We ran r²SCAN on CsCl-type CaPd [Pm-3m, #221] and found that its TCR at 300 K is 0.35 % per K, its ρ(77 K) is 1.5 uOhm cm, its lowest 8 nm nanowire resistivity among the three axes at 300 K is 19 uOhm cm, its current-weighted electron mean free path at 300 K is 24 nm, its transport relaxation time τ_tr (Drude model, 300 K) is 29 fs and its electron thermal conductivity k_e at 300 K (WF law) is 100 W/(m·K). We ran r²SCAN on hexagonal InPtY [P-62m, #189] and found that its average volume per atom is 21.7 Å3/atom. We ran r2SCAN+rVV10 on monoclinic AuCrSrTe3 [P21/m, #11] (remark: without LO-TO splitting) and found that its top zone-centre optical mode is 216 cm^-1. We ran r2SCAN+rVV10 on orthorhombic La2Se3 [Pnma, #62] (absolute temperature 300 K) and found that its median heat-carrier MFP is 15 nm, its median phonon group velocity (heat-carrying modes) is 1.9 km s⁻¹ and its median lifetime of the phonons responsible for heat conduction is 8.0 ps. We ran r2SCAN+U on RbCrV2O7 [P2/c] (at 600 K) and found that its κ_L is 2.2 W/(m·K), its isotopically pure κ_ph is 2.2 W/(m·K), its lattice contribution to the thermal conductivity with 100 nm grains is 1.9 W/(m·K), its thermal diffusivity α (lattice only) is 0.72 mm²/s, its C_V per unit volume is 3.00 MJ/(m³ K) and its anharmonic phonon line width in % of frequency (heat-capacity-weighted average) is 3.5. When cubic HfInIrRu [F-43m, #216] is calculated with r²SCAN, the Drude plasma energy is 1.6 eV, the rms electron speed at E_F is 0.39 ×10⁶ m/s, the total DOS at the Fermi level (both spins) is 0.10 per eV per atom, the EPC constant λ is 0.03, the electron-phonon coupling parameter for transport is 0.04 and the phonon energy at 50% of the integrated transport EPC strength λ_tr is 18 meV. When monoclinic Ca2S5Sb2 [P21/c, #14] is calculated with r2SCAN with spin–orbit coupling, the undoped thermopower S at 900 K with relaxation time inversely proportional to the DOS is -303 μV/K. We ran r²SCAN on rhombohedral BiCa2InO6 [R-3, #148] and found that its vibrational free energy at 50 K is 56 meV atom⁻¹, its vibrational free energy at 100 K is 54 meV atom⁻¹, its vibrational free energy at 200 K is 42 meV atom⁻¹, its vibrational free energy at 298 K is 23 meV atom⁻¹, its vibrational free energy at 600 K is -76 meV atom⁻¹ and its vibrational free energy at 1000 K is -264 meV atom⁻¹. When the Si 2p3/2 level in chalcopyrite MgP2Si [I-42d, #122] is calculated with HSE, the electron binding energy with the valence band edge E_v taken as zero is 99.44 eV. When tetragonal BiLaOS2 is calculated with HSE06 with spin–orbit coupling, the 600 K thermoelectric power (TEP) without doping is -141 μV/K and the 900 K thermoelectric power (TEP) without doping is -110 μV/K. We ran r²SCAN on tetragonal Cu2MgNd2 [P4/mbm, #127] and found that its Nd c-axis RMS displacement at 298 K is 0.103 Å, its rms displacement of Nd perpendicular to c at 298 K is 0.117 Å, its Mg c-axis RMS displacement at 298 K is 0.139 Å, its rms displacement of Mg perpendicular to c at 298 K is 0.122 Å, its Cu c-axis RMS displacement at 298 K is 0.121 Å and its rms displacement of Cu perpendicular to c at 298 K is 0.120 Å. We ran r2SCAN with spin–orbit coupling on electrons in Rh(SO4)F [P-1] and found that its S at carrier concentration 1e+18 cm⁻³ and T = 600 K is -795 μV/K, its S at carrier concentration 1e+19 cm⁻³ and T = 600 K is -596 μV/K, its S at carrier concentration 1e+20 cm⁻³ and T = 600 K is -398 μV/K and its S at carrier concentration 1e+21 cm⁻³ and T = 600 K is -204 μV/K. When orthorhombic MgTe2Zn [Pmn21, #31] is calculated with r²SCAN, the refractive index n_a (E ∥ a) is 2.495, the n_b is 2.466 and the refractive index n_c (E ∥ c) is 2.516. We ran r2SCAN with spin–orbit coupling on CaAg2GeSe4 [I222] (remark: The undoped crystal's own electrons and holes change the coefficient by 10 μV/K or more up to 10¹⁸ per cm³ at 300 K, up to 10¹⁹ at 600 K and up to 10¹⁹ at 900 K, and the second set's often at heavier doping and lower temperature too. Those values hang on the gap, and on giving electrons and holes the same relaxation time. r2SCAN usually makes a gap too narrow. HSE06 gives these bands a gap of 0.63 eV) and found that its number density of carriers of each sign without doping at 300 K is 1.7e+17 cm^-3, its number density of carriers of each sign without doping at 600 K is 3.4e+18 cm^-3 and its number density of carriers of each sign without doping at 900 K is 1.2e+19 cm^-3. When olivine-type GeMg2Se4 (absolute temperature 600 K) is calculated with r²SCAN, the lattice thermal conductivity (κ_l) along [100] is 1.0 W/(m·K), the b-axis lattice thermal conductivity is 1.4 W/(m·K) and the phonon thermal conductivity parallel to c is 1.9 W/(m·K). We ran r2SCAN+U on Zn2CoWO6 [R3] (at 300 K) and found that its frequency at 50% cumulative lattice thermal conductivity is 69 cm^-1 and its frequency at 90% cumulative lattice thermal conductivity is 274 cm^-1.